Cd2Hg2ZnSe5 (space group Cm), +1.5% biaxial strain in the (001) plane
functional: GGA-PBEsol
remark: without LO-TO splitting
highest phonon wavenumber at q = 0 (without LO–TO splitting): 205 cm⁻¹